Simulation summary

AlN, cobalt substituting for aluminum, charge -2, spin 1, about C1 symmetry, nucleus: N with 4 Al at 1.88 to 1.90 Å, 3.14 Å from the atom with the most spin | PBEsol on HSE06 geometries | ¹⁴N isotropic hyperfine coupling constant: 2.50 MHz | ¹⁴N dipolar HFCC A_dip (A∥ = A_iso + 2A_dip): 0.43 MHz | ¹⁴N NQCC: -0.06 MHz | Voronoi atomic spin population ρ: 0.015 electrons
h-BN, aluminum substituting for boron, at the measured lattice, charge -1, spin 1/2, about Cs symmetry, nucleus: N with 3 B at 1.43 to 1.49 Å, 1.49 Å from the atom with the most spin, mean of 2 alike | PBEsol on HSE06 geometries (remark: this charge is never the stable one) | ¹⁴N isotropic hyperfine coupling constant: 8.60 MHz | ¹⁴N dipolar HFCC A_dip (A∥ = A_iso + 2A_dip): 2.00 MHz | ¹⁴N NQCC: -0.48 MHz | Voronoi atomic spin population ρ: 0.044 electrons